Calculated properties

## In3Ir2Mg3Pd (space group P-62m), (10-10)-oriented surface, 6.6 Å film
r2SCAN+SOC results
E_surf: 1.35 J/m²

## Hf2Ir3Mg (space group P4/mmm), (101)-oriented surface, 15.0 Å film
DFT (PBEsol) results
E_surf: 2.51 J/m²

## CdO (space group I4/m), (101)-oriented surface, 10.4 Å film
DFT (PBEsol) results
E_surf: 0.52 J/m²
observed: CdO (Fm-3m): mean surface energy = 0.5 J/m² (rough surface enthalpy from heat of dissolution of powder, heat of solution calorimetry)

## Ag5Se (space group P-62m), (10-10)-oriented surface, 4.4 Å film
rMS-RPBEl results
remark: doubtful: it includes the strain energy of another functional's geometry
E_surf: 0.83 J/m²

## Pd3Ta (space group P21/m), (001)-oriented surface, 9.0 Å film
r2SCAN+SOC results
remark: doubtful: it includes the strain energy of another functional's geometry
E_surf: 1.98 J/m²

## V2MoO6 (space group P42/mnm), (001) surface, 16.5 Å film
HSEsol results
remark: doubtful: it includes the strain energy of another functional's geometry
E_surf: -0.72 J/m²

## CaRh5Y4 (space group P4/mmm), (110)-oriented surface, 9.6 Å film
DFT (PBEsol) results
E_surf: 1.40 J/m²

## AlAs2In3Sb2 (space group P3m1), (11-20)-oriented surface, 4.4 Å film
DFT (PBEsol) results
E_surf: 0.36 J/m²

## AuSn2Sb (space group R-3m), (11-20) surface, 6.3 Å film
r2SCAN+SOC results
remark: doubtful: it includes the strain energy of another functional's geometry
E_surf: 0.55 J/m²

## Mo5Ta4W (space group P4/mmm), (110)-oriented surface, 4.5 Å film
hybrid DFT (HSE06) results
remark: doubtful: it includes the strain energy of another functional's geometry
E_surf: 3.17 J/m²

## Cd2MgS3 (space group Cmc21), (010)-oriented surface, 7.1 Å film
optPBE-vdW results
remark: doubtful: it includes the strain energy of another functional's geometry
E_surf: 0.52 J/m²

## Pb2SeTe (space group P4/nmm), (101) surface, 8.4 Å film
DFT (LDA) results
remark: doubtful: it includes the strain energy of another functional's geometry
E_surf: 0.52 J/m²